DFT results

1. InP2S6 (R3): r2SCAN+rVV10 number of electrons in occupied 5s states per In atom 0.9, normalized first moment of the occupied In 5s projected density of states about EF -6.04 eV, number of electrons in occupied 5p states per In atom 1.6, number of electrons in occupied 3p states per P atom 2.9, number of electrons in occupied 3p states per S atom 4.4, normalized first moment of the occupied S 3p projected density of states about EF -2.28 eV
2. Ca2MgGeN (P4/mmm): r²SCAN atomic volume 19.8 Å³ per atom
3. Zn(H2PO4)2·2H2O (P21/c): r2SCAN+rVV10 electron effective mass along b 0.47 m_e, effective mass of electrons at an angle of 2° to the crystallographic c axis 0.49 m_e, electron effective mass at 2° from the normal to the bc plane 0.53 m_e
4. Sc6Fe2Ge (Immm): r2SCAN + spin-orbit coupling spin magnetization μ₀M 0.11 T
5. Sr3Ru2O7 (Ccce): HSE06 calculated smallest direct band-gap energy Eg,dir 1.00 eV
6. Rb4K3AgF8 (R-3m): r²SCAN ⟨q_Bader⟩(Rb) 0.88 e, ⟨q_Bader⟩(K) 0.87 e, ⟨q_Bader⟩(Ag) 0.74 e, ⟨q_Bader⟩(F) -0.86 e
7. FrNdZnSe3 (Cmcm): r2SCAN+rVV10 shifted to the HSE06 gap long-wavelength index of refraction 2.31, ε_inf 5.35, real refractive index (589 nm) 2.46, birefringence in the long-wavelength limit 0.118, birefringence Δn at 589 nm 0.153, Abbe number 11
8. CaMg2Ag2 (I4/mmm): r²SCAN real part of the dielectric function at 633 nm -18, imaginary permittivity ε″ at 633 nm 6.0
9. SrPd2Al5 (Immm): r²SCAN ⟨q_Bader⟩(Sr) 1.36 e, ⟨q_Bader⟩(Pd) -3.47 e, ⟨q_Bader⟩(Al) 1.11 e
10. MgPaBr6 (C2/m): r2SCAN+rVV10 shifted to the HSE06 gap long-wavelength index of refraction 1.84, ε_inf 3.37, real refractive index (589 nm) 1.87, birefringence in the long-wavelength limit 0.053, birefringence Δn at 589 nm 0.060, Abbe number 36
11. C6H12N2O4Pd (P-1): r2SCAN+rVV10 shear modulus 6.9 GPa, tensile modulus 18.4 GPa, Poisson's ratio σ 0.33, crystal density 2.27 g cm⁻³, bulk modulus of elasticity 17.0 GPa, AU 3.4
12. Ru4PtGa5 (P4/mmm): r²SCAN closest Ru–Ga contact distance 2.54 angstrom, closest Pt–Ga contact distance 2.69 angstrom
13. C12H12CdCl2N2O2 (P-1): r2SCAN+rVV10 number of electrons in occupied 2p states per C atom 2.7, occupied C 2p band center relative to the valence band maximum -4.97 eV, number of electrons in occupied 2p states per O atom 4.4, occupied O 2p band center relative to the valence band maximum -4.63 eV, number of electrons in occupied 3p states per Cl atom 5.7, occupied Cl 3p band center relative to the valence band maximum -1.40 eV
14. CrSeBr (Pmmn): r2SCAN+rVV10 ⟨V_Bader⟩(Cr) 10.5 Å3, ⟨V_Bader⟩(Se) 26.7 Å3, ⟨V_Bader⟩(Br) 33.6 Å3
15. Nb12InSb3 (Pmmm): r²SCAN formation energy from the elements -0.28 eV per atom
16. LaGdO2 (R-3m): r²SCAN formation energy from the elements -3.06 eV per atom